formula & space group & system & theory & remark & result \\
\hline
tetragonal Zr$_{2}$VZn & P4/mmm & - & MACE-MPA-0 (machine-learned potential) & - & second-order elastic constant C$_{44}$ 38.65 GPa; ν$_{H}$ 0.326 \\
cubic Pd$_{3}$Zn & Pm$\bar{3}$m & biaxial ε$_{∥}$ = +1.5%, (001) plane & r2SCAN-L & - & volume per atom 14.9 A^3/atom \\
ScIn2Te2S2 & Cm & - & TM & doubtful: it includes the strain energy of another functional's geometry & energy of mixing ΔE$_{mix}$ (reference states: Sc$_{3}$Te$_{2}$S$_{2}$ and In$_{3}$Te$_{2}$S$_{2}$, both in space group C2/m) 45.26 meV per atom \\
InAlSe2 & C2/c & - & PET-OMAD-S (machine-learned potential) & - & volume per atom 25.1 A^3/atom \\